{"compound": "α-cristobalite SiO2(101) with 4.9 single silanols per nm²", "system": "band of the bend of OH bonded to Si (mixed with the Si-O stretch of OH bonded to Si; the 2nd highest in wavenumber of 3 such; 4 modes per cell) at the reacting site after the step Hf-O-H* + ZrCl4 → Hf-O-ZrCl3* + HCl (earlier: HfCl4 binds at O-H and loses Cl as HCl, then H2O replaces the grafted group's Cl with OH, releasing HCl (three times)), 1.6 nm² cell", "method": "GGA-PBEsol", "remark": "not checked against measurements; the product may have lower forms", "infrared intensity (per cell, field normal to the surface) [km/mol]": 160}